Calculated properties

1. o-HfO2 (#29), Sc_Hf–Zr_Hf pair, charge 0, spin 1/2, about C1 symmetry, nucleus: O with 3 Hf at 2.02 to 2.21 Å, 2.59 Å from the atom with the most spin: r²SCAN on HSE06 geometries (remark: the electron may be partly the host's own) ¹⁷O quadrupole coupling constant 1.95 MHz, spin density integrated over the atom's Voronoi cell 0.100 electrons
2. alpha-Al2O3, point defect Tc_Al, charge -1, spin 1/2, about C3 symmetry, nucleus: O with 4 Al at 1.83 to 2.01 Å, 4.4 Å from the atom with the most spin, mean of 3 alike: r²SCAN on HSE06 geometries ¹⁷O quadrupole coupling constant 2.06 MHz, spin density integrated over the atom's Voronoi cell 0.001 electrons
3. hafnon (HfSiO4), point defect Co_Hf, charge 0, spin 5/2, about Cs symmetry, nucleus: O with 1 Si at 1.63 Å, 1 Co at 1.98 Å and 1 Hf at 2.23 Å, 1.98 Å from the atom with the most spin: HSE06 (remark: the sign means little, as η is near 1) ¹⁷O quadrupole coupling constant -3.05 MHz, asymmetry of the EFG tensor 0.98
4. Hf1 O4 Zr1 (#7), N_O–N_O pair, polar orthorhombic phase, Hf and Zr in alternate (001) planes, charge +3, spin 1/2, on the O site with 2 Hf and 1 Zr at a mean 2.11 Å and the O site with 2 Hf and 2 Zr at a mean 2.19 Å, about C1 symmetry, nucleus: O with 1 Hf at 2.01 Å and 2 Zr at 2.05 to 2.13 Å, 2.89 Å from the atom with the most spin: HSE06 (remark: the sign means little, as η is near 1) ¹⁷O quadrupole coupling constant 1.01 MHz, asymmetry of the EFG tensor 0.91
5. monoclinic ZrO2 (P21/c), Mo on Zr's site, charge 0, spin 1, about C1 symmetry, nucleus: O with 1 Mo at 2.12 Å and 3 Zr at 2.16 to 2.26 Å, 2.12 Å from the atom with the most spin: r²SCAN on HSE06 geometries ¹⁷O quadrupole coupling constant -2.18 MHz, spin density integrated over the atom's Voronoi cell 0.046 electrons
6. rutile GeO2 (P42/mnm), Fe on Ge's site, charge -1, spin 5/2, about D2h symmetry, nucleus: O with 2 Ge at 1.84 to 1.85 Å and 1 Fe at 1.96 Å, 1.96 Å from the atom with the most spin, mean of 4 alike: HSE06 (remark: the sign means little, as η is near 1) ¹⁷O quadrupole coupling constant 6.39 MHz, asymmetry of the EFG tensor 0.92